Compound & Space group & System & Theory & Remark & Result \\
\hline
C1 Ca1 F1 O3 Rb1 & P$\bar{6}$m2 & (11$\bar{2}$0) face, 5.1 Å slab & HSE12 & doubtful: it includes the strain energy of another functional's geometry & surface formation energy 0.39 J/m² \\
Al1 Mo1 Ti2 & P4/mmm & (110) face, 11.4 Å slab & HSE06 & - & mean density of states in a window of roughly ±0.2 eV centred on E$_F$ 0.659 states/eV per atom \\
Ga5 Mn2 & P4/mbm & (100) face, 4.3 Å slab & HISS & - & net magnetization 1.22 μB/atom \\
Cl3 Co1 & C2/m & 2D sheet, 1 monolayer & HISS & - & calculated minimum direct energy gap 4.161 eV; hole effective mass (harmonic mean over directions) 0.941 mₑ \\
Hf1 Mg3 Sc4 & P4/mmm & $\mathrm{V_{Sc}}^{0}$ (next to 4 Hf, 4 Mg and 4 Sc), 32 atoms/cell & PBEsol & - & mean density of states in a window of roughly ±0.4 eV centred on E$_F$ 1.156 states/eV per atom \\
LiSr2SiO4F & P21/m & - & r2SCANh & - & calculated widest DOS gap near the Fermi level E$_F$ 6.709 eV; calculated electronic gap between occupied and empty levels 6.709 eV \\
Ba1 O3 Pd1 & C2/m & (100) face, 4.9 Å slab & r²SCAN & - & calculated electronic band gap 1.45 eV \\
Br8 Ni1 Pt1 Tl4 & I4/mmm & - & r²SCAN & - & ΔE$_f$ -0.83 eV/atom \\
B1 C4 Cu1 N4 & P$\bar{4}$3m & $\mathrm{W_{Cu}}$, site fraction 1/4 & WC & - & net magnetic moment of the simulation cell (spin only) 1 μB; maximum site-projected spin moment 0.267 μB \\
hP12-WB$_2$ & - & $\mathrm{Fe_{W}}$, site fraction 1/16 & r²SCAN & - & ΔE$_{sub}$ 1.00 eV \\
Ge2 Ru2 Sr1 & I4/mmm & $\mathrm{As_{Ge}}$, site fraction 1/10 & r²SCAN & - & ΔE$_{sub}$ -0.62 eV \\
MgHgZn2S4 & Cm & - & r²SCAN & - & mean atomic volume 21.8 Å³/atom \\